Simulation summary

Compound & Case & Theory & Remark & Result \\
\hline
aqueous cleavage of the Si-O bond of Si(OH)3-OSi(OH)3 (a cluster model of SiO2) by water (helped by NH4⁺) & 3 additional explicit H₂O, etchant at 1 mol L⁻¹, associative reaction path & ωB97M-V/C-PCM//B3LYP-D4 & this method missed its lab check; in ωB97M-V/SMD it lies below a neighboring minimum, so is no barrier from that side & Gibbs free energy of the first transition state (Si-O bond formation) relative to the separated reactants at 25 °C 59.1 kJ/mol; ΔG(separated reactants → TS2) at 25 °C (H transfer) 74.7 kJ/mol \\
gas-phase ion-pair formation e⁻ + Mo(NtBu)2(OH) → Mo(NtBu)(OH)⁻ + NtBu⁺ (rearranged) + e⁻ & - & PBE0-D3(BJ)//ωB97X-D3(BJ) & not checked against measurements & minimum energy thermochemically required for the reaction at 0 K 9.58 eV \\